Computed values

Compound & Space group & System & Functional & Result \\
\hline
RuTa & Cmcm, orthorhombic & same cell size and shape as TaCu & r2SCAN meta-GGA & mean distance to the nearest neighbour 2.629 Å; mean distance from the Ru site to its 11 nearest neighbours 2.712 Å \\
AgIr$_2$PtW$_4$ & Pmm2, orthorhombic & +1% (001) biaxial strain, out-of-plane dimension fixed & r2SCAN meta-GGA & mean distance to the nearest neighbour 2.777 Å; shortest distance from Ir to its first shell of neighbours 2.762 Å; longest distance from Ir to its first shell of neighbours 2.864 Å \\
Pd$_2$Ru$_3$Ta$_3$ & Pmmm, orthorhombic & -2.25% (100) biaxial strain, out-of-plane dimension fixed & r2SCAN meta-GGA & mean distance to the nearest neighbour 2.683 Å; shortest distance from Ta to its first shell of neighbours 2.636 Å; longest distance from Ta to its first shell of neighbours 2.883 Å \\
TaNiSi3 & Cmmm & on the lattice of HfNiSi3 & r2SCAN meta-GGA & mean distance to the nearest neighbour 2.279 Å; mean distance from the Ta site to its 14 nearest neighbours 2.961 Å \\
ordered PbSnS$_{1.5}$Te$_{0.5}$ & Pmm2, orthorhombic & -3.6% uniaxial deformation along [100], cell otherwise fixed & r2SCAN meta-GGA & mean distance to the nearest neighbour 2.842 Å; shortest distance from Sn to its first shell of neighbours 2.749 Å; longest distance from Sn to its first shell of neighbours 3.209 Å \\
Cd2HgZn2Te5 & I-4m2 & on the lattice of Mg2HgZn2Te5 & DFT (PBEsol) & mean distance to the nearest neighbour 2.702 Å; mean distance from the Cd site to its 4 nearest neighbours 2.789 Å \\
Al$_3$CoNi$_2$ & Cmmm, orthorhombic & same cell size and shape as Ru$_2$CoAl$_3$ & r2SCAN meta-GGA & mean distance to the nearest neighbour 2.533 Å; mean distance from the Ni site to its 14 nearest neighbours 2.713 Å \\
Bi$_2$O$_6$Se & Cmce, orthorhombic & same cell size and shape as Bi$_2$TeO$_6$ & r2SCAN meta-GGA & mean distance to the nearest neighbour 2.038 Å; mean distance from the Se site to its 6 nearest neighbours 1.900 Å \\
As$_2$S$_3$ & P-1, triclinic & +2% (001) biaxial strain, out-of-plane dimension fixed & HSE06+D3 & mean distance to the nearest neighbour 2.256 Å; shortest distance from As to its first shell of neighbours 2.252 Å; longest distance from As to its first shell of neighbours 2.271 Å \\
S$_2$Ta & R-3m, rhombohedral & -3% uniaxial deformation along [11-20], cell otherwise fixed & r²SCAN+D3(BJ) & mean distance to the nearest neighbour 2.451 Å; shortest distance from S to its first shell of neighbours 2.451 Å; longest distance from S to its first shell of neighbours 2.462 Å \\
Ba$_2$CdS$_3$ & Pnma, orthorhombic & under +5.4% shear between [100] and [001] & r2SCAN meta-GGA & mean distance to the nearest neighbour 2.757 Å; shortest distance from Cd to its first shell of neighbours 2.520 Å; longest distance from Cd to its first shell of neighbours 2.585 Å \\
AgHgPS4 & I-4 & on the lattice of NaHgPS4 & HSE06 hybrid DFT & mean distance to the nearest neighbour 2.218 Å; mean distance from the Ag site to its 4 nearest neighbours 2.643 Å \\
Ag$_2$Te$_3$ & Fdd2, orthorhombic & under +1.8% shear between [001] and [100] & r2SCAN meta-GGA & mean distance to the nearest neighbour 2.762 Å; shortest distance from Te to its first shell of neighbours 2.736 Å; longest distance from Te to its first shell of neighbours 3.260 Å \\
tetragonal Ge4 Mo1 Ta1 V4 Zr2 & I4mm, tetragonal & on the lattice of Zr2Ti4TaMoGe4 & DFT (PBEsol) & mean distance to the nearest neighbour 2.635 Å; mean distance from the V site to its 8 nearest neighbours 2.601 Å \\
MnNi2 & C2/m & +2.25% uniaxial strain along [010], other dimensions held & r2SCAN meta-GGA & mean distance to the nearest neighbour 2.508 Å; shortest distance from Mn to its first shell of neighbours 2.541 Å; longest distance from Mn to its first shell of neighbours 2.583 Å \\
MoO$_6$Sc$_2$ & I-42m, tetragonal & same cell size and shape as Lu$_2$MoO$_6$ & HSE06 hybrid DFT & mean distance to the nearest neighbour 1.973 Å; mean distance from the Sc site to its 6 nearest neighbours 2.241 Å \\
palmierite-type O$_8$Sr$_3$V$_2$ & - & +1.5% uniaxial deformation along [1-100], cell otherwise fixed & r2SCAN meta-GGA & mean distance to the nearest neighbour 1.891 Å; shortest distance from O to its first shell of neighbours 1.698 Å; longest distance from O to its first shell of neighbours 1.724 Å \\
Co$_2$Ge$_3$W & P-4m2, tetragonal & same cell size and shape as Co$_2$WSi$_3$ & r2SCAN meta-GGA & mean distance to the nearest neighbour 2.348 Å; mean distance from the Ge site to its 4 nearest neighbours 2.361 Å \\
Sr3Hg2P4 & C2/m & on the lattice of Sr3Zn2P4 & DFT (PBEsol) & mean distance to the nearest neighbour 2.628 Å; mean distance from the Hg site to its 4 nearest neighbours 2.621 Å \\
MnSe & P6$_3$/mmc, hexagonal & same cell size and shape as MnTe & DFT (PBEsol) & mean distance to the nearest neighbour 2.766 Å; mean distance from the Se site to its 6 nearest neighbours 2.766 Å \\
InNiY & P-62m, hexagonal & +3% (10-10) biaxial strain, out-of-plane dimension fixed & r2SCAN meta-GGA & mean distance to the nearest neighbour 2.834 Å; shortest distance from Y to its first shell of neighbours 2.965 Å; longest distance from Y to its first shell of neighbours 3.351 Å \\
Ag$_2$Cu$_3$In$_5$ & P3m1, trigonal & same cell size and shape as Ni$_2$Cu$_3$In$_5$ & DFT (PBEsol) & mean distance to the nearest neighbour 2.672 Å; mean distance from the Ag site to its 6 nearest neighbours 2.832 Å \\
ordered Mg$_2$Sn$_{0.5}$Si$_{0.5}$O$_4$ & P3m1, trigonal & +2% uniaxial deformation along [1-100], cell otherwise fixed & r2SCAN meta-GGA & mean distance to the nearest neighbour 1.862 Å; shortest distance from O to its first shell of neighbours 1.648 Å; longest distance from O to its first shell of neighbours 2.151 Å \\
ordered In$_{0.75}$Ga$_{0.25}$TaO$_4$ & C2, monoclinic & same cell size and shape as In$_3$GaV$_4$O$_{16}$ & HSE06 hybrid DFT & mean distance to the nearest neighbour 1.908 Å; mean distance from the Ta site to its 6 nearest neighbours 1.962 Å \\
CsGeS$_5$Ta & P-1, triclinic & +3.6% (001) biaxial strain, out-of-plane dimension fixed & r2SCAN meta-GGA & mean distance to the nearest neighbour 2.427 Å; shortest distance from Ta to its first shell of neighbours 2.294 Å; longest distance from Ta to its first shell of neighbours 2.685 Å \\
GeMgO$_6$Te & P312, trigonal & same cell size and shape as CdGeTeO$_6$ & r2SCAN meta-GGA & mean distance to the nearest neighbour 1.968 Å; mean distance from the Mg site to its 6 nearest neighbours 2.289 Å \\
ordered In$_{0.8}$Ga$_{0.2}$P$_{0.8}$As$_{0.2}$ & R3m, rhombohedral & same cell size and shape as In$_4$GaP$_4$Sb & r2SCAN meta-GGA & mean distance to the nearest neighbour 2.545 Å; mean distance from the As site to its 4 nearest neighbours 2.637 Å \\
CrNb$_2$V & P4/mmm, tetragonal & same cell size and shape as Nb$_2$VMo & DFT (PBEsol) & mean distance to the nearest neighbour 2.725 Å; mean distance from the Cr site to its 8 nearest neighbours 2.713 Å \\
ordered HgS$_{0.4}$Te$_{0.6}$ & I-4m2, tetragonal & under +1.12% shear between [001] and [110] & r2SCAN meta-GGA & mean distance to the nearest neighbour 2.691 Å; shortest distance from Te to its first shell of neighbours 2.805 Å; longest distance from Te to its first shell of neighbours 2.831 Å \\
α-C$_2$SiTi$_3$ & - & +3% (10-10) biaxial strain, out-of-plane dimension fixed & r2SCAN meta-GGA & mean distance to the nearest neighbour 2.225 Å; shortest distance from Ti to its first shell of neighbours 2.093 Å; longest distance from Ti to its first shell of neighbours 2.236 Å \\
CrAsSe & Pca21 & spins up-down-up-down & DFT (PBEsol) & mean distance to the nearest neighbour 2.473 Å \\
Al$_2$CuPt$_3$ & P3m1, trigonal & same cell size and shape as Ni$_3$CuAl$_2$ & r2SCAN meta-GGA & mean distance to the nearest neighbour 2.397 Å; mean distance from the Pt site to its 12 nearest neighbours 2.596 Å \\